DFT results

| crystal | space group | case | theory | remark | result |
|---|---|---|---|---|---|
| aqueous cleavage of the Sn-O bond of Sn(OH)3-OZn(OH)(H2O)2 (a cluster model of an oxide of In, Ga, Zn or Sn, such as IGZO or ITO) by OH⁻ | - | 3 further explicit waters, etchant at 1 mol/L, hydrolysis | B3LYP-D4/C-PCM | this method missed its lab check; the metal has fewer neighbors than in many solids, so may react far more easily than its film; the metal may hold too few waters; ωB97M-V's barriers on metals are below measured ones; forms with a further bridge, which can be much lower, were left out | free-energy increase ΔG at 25 °C between the two states identified by ωB97M-V as setting the barrier 49.7 kJ mol⁻¹ |
| monoclinic HfO2 | P21/c | Pd on Hf's site, net spin 1 μB at charge -1 and 0 μB at charge -2, in a metastable form at charge -2 | DFT (r2SCAN) | a lower electronic state was found; the host also self-traps holes; such barriers missed their lab check, and real ones can be far lower | Marcus activation energy for hole capture by the defect in charge state -2 0.88 eV |
| amorphous InGaZnO4 (a-InGaZnO4) | - | Zn atom (with a share of the trapped electrons; neighbours O at 1.89 and 2.01 Å; nearest metal Ga at 2.48 Å; 1.63 Å from the defect) at an O vacancy (charge 0; the missing O was bonded to 1 Ga and 2 Zn; nearest metals Zn at 1.6 Å, Ga at 1.7 Å, Zn at 1.8 Å, Zn at 2.7 Å and Zn at 3.3 Å) | LAK ΔSCF on r²SCAN geometries | not checked against measurements; a learned potential made the glass | ΔBE(Zn 2p) relative to the Zn mean in the defect-free film 0.62 eV |
| the reaction Ru(CH2CHCHCH)* → Ru* + CH2CHCHCH* on Ru(0001) | - | - | rev-vdW-DF2 | - | dTS(Ru-C), breaking bond 3.05 angstrom; ν‡ (magnitude of the imaginary frequency, fixed slab) 192 1/cm; q_ads(TS), net Bader charge -0.77 e; E_ZPE(TS) − E_ZPE(IS) -0.11 eV |